Crystal  Space group  Method  Result
Hf3WC4  Pm-3m  GAM  mean density of states in a window of roughly ±0.2 eV centred on EF 0.295 states/eV per atom; G_Hill 183.4 GPa; isotropic Young's modulus in the Voigt–Reuss–Hill (VRH) scheme 446.3 GPa; C11 553.9 GPa; C12 116.9 GPa; C44 163.1 GPa
NiAsTe  Pmn21  r²SCAN  mean density of states in a window of roughly ±0.2 eV centred on EF 0.509 states/eV per atom
Mg4Rh3Ni  R-3m  HSE  mean density of states in a window of roughly ±0.2 eV centred on EF 0.360 states/eV per atom
LaAu2Cu2  I4/mmm  GGA-PBEsol  mean density of states in a window of roughly ±0.2 eV centred on EF 0.428 states/eV per atom; G_Hill 11.58 GPa; isotropic Young's modulus in the Voigt–Reuss–Hill (VRH) scheme 33.54 GPa; C11 119.9 GPa; C12 89.21 GPa; C13 105.5 GPa